Computed values

The reaction [C6H13BO2]* + Ru(tmm)(CO)3 → [C6H13BO2]Ru(tmm)(CO)2* + CO (Ru(tmm)(CO)3 = tricarbonyl(trimethylenemethane)ruthenium) at a full inhibitor layer of pinacolborane (bound by HBpin → HBpin*; 2.2 per nm²), less one molecule per cell, on bare TiN(100) surface (1.78 nm² periodic slab model) was studied in rev-vdW-DF2//r2SCAN+rVV10 (remark: not checked against measurements; from a constrained structure, not a true saddle; its electronic state is in doubt), where its transition-state energy relative to the separated reactants equals 1.72 eV and its activation barrier from the adsorbed state equals 2.71 eV.